First-principles data

At the BEEF-vdW level, a Ba4TeI4(010) slab (space group No. 12) (slab thickness = 9.7 Å) (remark: doubtful: it includes the strain energy of another functional's geometry) shows a γ_surf of 0.35 J m-2.